Computed values

According to r2SCAN + spin-orbit coupling, electron transport in CdSiN2 [Pna2_1] has a thermopower at 300 K for a doping level of 1e+18 cm⁻³ of -351 uV/K, a thermopower at 300 K for a doping level of 1e+19 cm⁻³ of -166 uV/K and a thermopower at 300 K for a doping level of 1e+20 cm⁻³ of -48 uV/K. According to HSE06 + spin-orbit coupling, hole carriers in defect chalcopyrite cadmium aluminum sulfide has a thermopower at 300 K for a doping level of 1e+18 cm⁻³ of 778 uV/K, a thermopower at 300 K for a doping level of 1e+19 cm⁻³ of 579 uV/K, a thermopower at 300 K for a doping level of 1e+20 cm⁻³ of 382 uV/K and a thermopower at 300 K for a doping level of 1e+21 cm⁻³ of 189 uV/K. According to HSE06 + spin-orbit coupling, hole carriers in SrCuNb2O6F [I-4m2] (remark: The holes are so heavy that they may hop rather than move in bands, which the calculation assumes) has a thermopower at 300 K for a doping level of 1e+18 cm⁻³ of 712 uV/K, a thermopower at 300 K for a doping level of 1e+19 cm⁻³ of 514 uV/K, a thermopower at 300 K for a doping level of 1e+20 cm⁻³ of 317 uV/K and a thermopower at 300 K for a doping level of 1e+21 cm⁻³ of 130 uV/K. According to r2SCAN + spin-orbit coupling, electron transport in Zn8Se7S [F-43m] has a thermopower at 300 K for a doping level of 1e+18 cm⁻³ of -242 uV/K, a thermopower at 300 K for a doping level of 1e+19 cm⁻³ of -87 uV/K and a thermopower at 300 K for a doping level of 1e+20 cm⁻³ of -23 uV/K. According to HSE06 + spin-orbit coupling, electrons in SiS2 [P21/c] has a thermopower at 300 K for a doping level of 1e+18 cm⁻³ of -430 uV/K, a thermopower at 300 K for a doping level of 1e+19 cm⁻³ of -238 uV/K, a thermopower at 300 K for a doping level of 1e+20 cm⁻³ of -96 uV/K and a thermopower at 300 K for a doping level of 1e+21 cm⁻³ of -62 uV/K. At the HSE06 + spin-orbit coupling level, hole carriers in calcium ferrite-type CaAl2O4 shows a thermopower at 300 K for a doping level of 1e+18 cm⁻³ of 616 uV/K, a thermopower at 300 K for a doping level of 1e+19 cm⁻³ of 418 uV/K, a thermopower at 300 K for a doping level of 1e+20 cm⁻³ of 228 uV/K and a thermopower at 300 K for a doping level of 1e+21 cm⁻³ of 86 uV/K. According to r2SCAN + spin-orbit coupling, hole carriers in silver(I) nitrate [R3m] has a thermopower at 300 K for a doping level of 1e+18 cm⁻³ of 739 uV/K, a thermopower at 300 K for a doping level of 1e+19 cm⁻³ of 541 uV/K, a thermopower at 300 K for a doping level of 1e+20 cm⁻³ of 344 uV/K and a thermopower at 300 K for a doping level of 1e+21 cm⁻³ of 160 uV/K. At the r2SCAN + spin-orbit coupling level, electrons in NiSiTe [Pca21] (remark: The undoped crystal's own electrons and holes change the coefficient by 10 μV/K or more up to 10²⁰ per cm³ at 300 K, up to 10²¹ at 600 K and up to 10²¹ at 900 K, and the second set's often at heavier doping and lower temperature too. Those values, of which some even have their sign reversed, hang on the overlap, and on giving electrons and holes the same relaxation time. r2SCAN can close a real gap. HSE06 gives these bands no gap) shows a thermopower at 300 K for a doping level of 1e+18 cm⁻³ of 40 uV/K, a thermopower at 300 K for a doping level of 1e+19 cm⁻³ of 40 uV/K, a thermopower at 300 K for a doping level of 1e+20 cm⁻³ of 35 uV/K and a thermopower at 300 K for a doping level of 1e+21 cm⁻³ of -26 uV/K.